Computed values

TaW2CrN4 in P1, neutral W vacancy (site 2 of 2), 32-atom cell, from the pure elements by MACE-MPA-0 (machine-learned potential) -> formation enthalpy 0.76 eV
Ba2CdAsBi in Cmc21, Ge substituting for As, 1 in 6 by HSE06 (remark: doubtful: it includes the strain energy of another functional's geometry) -> energy of substitution 1.87 eV
Ge4SSe3, Te substituting for Se (TeSe) (site 1 of 2) in a sheet, x_Te = 8.33% by HLE17 -> ionisation energy 5.61 eV
Mg4NiO5 in C2/m by r²SCAN+rVV10 (remark: doubtful: it includes the strain energy of another functional's geometry) -> formation energy -2.66 eV per atom